First-principles data

## amorphous Al0.57Si0.43O0.875N0.56
a learned potential results
density ρ: 2.860 g/cm3
number density: 85.069 atoms/nm³
mean coordination of the cations: 4.162